Simulation summary

rhombohedral Cd₅SSeTe₃ (R3m), in the Hg₅SSeTe₃ lattice
functional: DFT (r2SCAN)
remark: without LO-TO splitting
highest Γ-point phonon frequency: 265 cm⁻¹